DFT (PBEsol) run on rhombohedral HoRbS2 (No. 166) (remark: not the ground state) finished: magnetic moment per atom = 1.0 μB per atom
DFT (PBEsol) run on Mg6Zn2S3O2SeTe2 (Pmm2) finished: volume = 21 Å³/atom
BEEF-vdW run on orthorhombic GaIrLaY (No. 38), (0 1 0) facet, 8.3 Å thick layer finished: electron work function = 3.0 eV
DFT (PBEsol) run on orthorhombic BaCaSi (No. 62), (0 1 0) facet, 7.5 Å thick layer finished: IP = 2.8 eV
HSE06 hybrid DFT run on wurtz-kesterite CoLi2S4Sn finished: calculated maximum bandgap in the neighbourhood of the Fermi energy = 3.027 eV, calculated E_LUMO − E_HOMO = 3.027 eV, maximum atom-resolved spin moment = 2.592 μB; vs experiment: band gap = 2.42 eV (monoclinic)
optB88-vdW run on trigonal Hf3SSe3Te2 (No. 156), Cl substituting for S (Cl_S), substitution level 1/4 finished: DOS near E_F (about ±0.4 eV) = 0.272 states/eV per atom
PET-OMat-S (machine-learned potential) run on monoclinic Nb3Ta4 (No. 12) finished: volume = 18 Å³/atom
r2SCAN meta-GGA run on half-Heusler AsIrTi, P substituting for As (P_As), substitution level 1/16 finished: lattice constant a = 5.893 Å, average bond length at the dopant site (4 nearest neighbors) = 2.494 Å, volume change per atom = -0.414 %